First-principles data

gas-phase dissociation AlMe2(OSiMe3) → AlMe2 + OSiMe3 by r2SCAN-D4//ωB97X-D3(BJ) (remark: not checked against measurements) -> bond dissociation energy at 0 K 5.60 eV
a-In-Zn-O (cation ratio In:Zn = 1:1), O atom (bonded to 1 In and 3 Zn; 3.66 Å from the defect) at interstitial H (charge -1; as a hydroxyl; nearest metals Zn at 2.2 Å, Zn at 2.4 Å, In at 2.6 Å, In at 2.6 Å and In at 2.7 Å) by r²SCAN (remark: not checked against measurements; a learned potential made the glass; metals trap two of the electrons, and in HSE06 such forms are almost never as stable as charge +1; includes a lasting rearrangement of the glass; without the cell's charged background, about 0.2 eV higher per unit of positive charge; with the core hole its sign may differ) -> O 1s binding energy shift in the initial-state approximation, relative to the O mean in the pristine film -0.01 eV, defect-induced initial-state shift in the O 1s binding energy of the same atom -0.18 eV